First-principles data

r2SCAN meta-GGA gives Li2CrTiSe4 (lithium chromium titanium selenide) (P2/m) an electron occupation of the 3d subshell per chromium atom of 4.7, an E_F-referenced center of mass of the occupied Cr 3d partial DOS of -2.92 eV, an electron occupation of the 3d subshell per titanium atom of 2.7, an E_F-referenced center of mass of the occupied Ti 3d partial DOS of -2.60 eV, an electron occupation of the 4p subshell per selenium atom of 4.9 and an E_F-referenced center of mass of the occupied Se 4p partial DOS of -3.57 eV.
r2SCAN+U gives K4Cu3PdF12 (P42/mmc) an electron occupation of the 3p subshell per potassium atom of 6.0, a VBM-referenced center of mass of the occupied K 3p partial DOS of -12.24 eV, an electron occupation of the 3d subshell per copper atom of 9.1, a VBM-referenced center of mass of the occupied Cu 3d partial DOS of -4.01 eV, an electron occupation of the 4d subshell per palladium atom of 8.3 and a VBM-referenced center of mass of the occupied Pd 4d partial DOS of -2.51 eV.
r2SCAN+rVV10 predicts that Cs6Br5 (cesium bromide) (C2/m) has an electron occupation of the 5p subshell per cesium atom of 6.0, a VBM-referenced center of mass of the occupied Cs 5p partial DOS of -10.61 eV, an electron occupation of the 4p subshell per bromine atom of 5.8 and a VBM-referenced center of mass of the occupied Br 4p partial DOS of -4.59 eV.
r2SCAN meta-GGA gives VFeSb (vanadium iron antimonide) (P-3m1) an electron occupation of the 3d subshell per vanadium atom of 4.0, an E_F-referenced center of mass of the occupied V 3d partial DOS of -1.83 eV, an electron occupation of the 3d subshell per iron atom of 6.9, an E_F-referenced center of mass of the occupied Fe 3d partial DOS of -2.55 eV, an electron occupation of the 5s subshell per antimony atom of 1.6 and an E_F-referenced center of mass of the occupied Sb 5s partial DOS of -10.81 eV.